formula, case, theory, remark, "log10 of the rate of crossing the barrier in s⁻¹ (from the gas at 1 Torr, per free site, 250 °C)", "log10 of the rate of crossing the barrier in s⁻¹ (from the gas at 1 Torr, per free site, 600 °C)", "log10 of the rate constant of crossing the barrier in s⁻¹ (from the adsorbed state, 25 °C)", "log10 of the rate constant of crossing the barrier in s⁻¹ (from the adsorbed state, 250 °C)", "log10 of the rate constant of crossing the barrier in s⁻¹ (from the adsorbed state, 600 °C)"
α-cristobalite SiO2(101) with 4.9 single silanols per nm², "etch step (*O)SnF3 + H2O(g) → *OH + SnF3(OH)(g) (H2O breaking the last Sn-O back bond; once the site has reacted with 2 HF; Sn in place of the reacting Si atom; the site also has a dative bond to *OH), 1.63 nm² cell", transition-state theory on rev-vdW-DF2//r²SCAN+rVV10, r2SCAN+rVV10 missed its lab check on barriers; a higher saddle may lie on the way; other bonds change too; the products lie above the transition state; the saddle may be that of another motion, 3.2, 2.9, 0.0, 6.1, 9.4